Computed values

hybrid DFT (HSE06) predicts that AlGaSSe2 in No. 9 has an a of 6.792 angstrom, a cell length b of 11.41 angstrom, a c lattice constant of 6.793 angstrom, a theoretical density of 3.882 g/cm^3, an average nearest-neighbor distance ⟨d_NN⟩ of 2.287 angstrom and a β (conventional cell) of 111.3 deg.